DFT results

DFT-PBEsol gives BaSrSnO4 (No. 63) a lowest optical-branch frequency at the BZ center (negative for an imaginary mode) of -79.72 cm^-1, an average high-frequency dielectric constant of 4.216 and a long-wavelength index of refraction (isotropic average) of 2.053.
optB88-vdW gives CuAuTe2 (P3m1) a theoretical VBM–CBM gap of 0.00 eV.